{"compound": "tetragonal Hf₂Ga", "space_group": "I4/mcm", "method": "r2SCAN + Boltzmann transport with electron-phonon scattering", "remark": "this method missed its lab check", "ρ_a(295 K), phonon-limited [uOhm cm]": 54.9, "c-axis phonon-limited resistivity at 295 K [uOhm cm]": 21.5, "phonon-limited electrical resistivity at 295 K from the direction-averaged conductivity [uOhm cm]": 36.1, "phonon-limited electron mean free path at 295 K, calculated as ρλ divided by the phonon-limited resistivity [nm]": 3.12}
{"compound": "L21 Au₂ScAl", "method": "PBEsol + Boltzmann transport with electron-phonon scattering", "remark": "the same calculation in r2SCAN missed its lab check; the phonons aren't converged", "resistivity due to electron-phonon scattering at 295 K [uOhm cm]": 39.2, "phonon-limited electron mean free path at 295 K, calculated as ρλ divided by the phonon-limited resistivity [nm]": 2.59}